DFT results

HSE06 ΔSCF on r2SCAN+rVV10 geometries gives a surface Hf atom (bonded to 6 O, and to O of the adsorbate; 1.3 Å below the adsorbate-free surface's top heavy atom; one of 2 alike) beside intact adsorbed acetic acid on bare monoclinic HfO2(-111) (coverage 0.76 per nm²) (remark: its lab check passed, but had no case like this; its calibration, in a metal, may not carry over; at best metastable, as a reacted form is lower; less sure for a transition metal in a compound) a core-level Hf 4f7/2 binding energy (from the vacuum level of the adsorbate-free surface, calibrated to one measured line) of 21.59 eV.